At the MACE-MPA-0 (machine-learned potential) level, rhombohedral HgTlN₃O₆ (No. 146) shows an atomic volume of 15.4 Å³ per atom.

At the r²SCAN level, orthorhombic BaAu₂HfSe₄ (No. 23) shows a conduction-band effective mass of 0.57 mₑ.

At the PBEsol level, hexagonal CsLaS₂ (No. 194) (remark: without LO-TO splitting) shows a highest-frequency Γ mode without LO–TO splitting of 262 cm^-1.

According to PET-OMat-S (machine-learned potential), Si3GeO8 (Immm) has an atomic volume of 8.5 Å³ per atom.

At the HSE06 level, tetragonal Sc₂LiGa₂ (No. 127) shows a formation energy per atom of -0.49 eV atom⁻¹.

At the HISS level, Sc3Ni2Cu (P-3m1) (-2.4% biaxial strain in the (0001) plane, other dimensions held) shows a density of states within about 0.4 eV of the Fermi energy of 0.479 states/eV per atom, a strain energy per atom of 15.54 meV atom⁻¹ and a mean in-plane stress σ_∥ (positive = tensile) of -6.746 GPa.

According to LDA, orthorhombic C₆H₂Br₂N₂O (No. 19) (at 3 GPa) (remark: doubtful) has a m_h* (harmonic average over directions) of 5.019 mₑ.

At the PET-OMat-S (machine-learned potential) level, orthorhombic Fe₅Al₆ (No. 71) (+0.5% biaxial strain in the (010) plane) shows an atomic volume of 13.0 Å³ per atom.